formula  space group  system  method  remark  result
intermetallic TaNb₆Au  Pm3̄, No. 200  -  DFT (r2SCAN)  -  calculated band gap E_g 0.00 eV
magnesium palladium silicide Mg₂Pd₃Si  R3̄m, No. 166  -  SG4  -  calculated band gap E_g 0.00 eV
intermetallic AuGa  Pnma, No. 62  -  DFT-LDA  doubtful: it includes the strain energy of another functional's geometry  formation enthalpy -0.25 eV/atom
wolframite-type GaTaO₄  -  biaxially strained by +1.2% in the (001) plane  hybrid DFT (HSE06)  without LO-TO splitting  ω_max(Γ) 836 cm^-1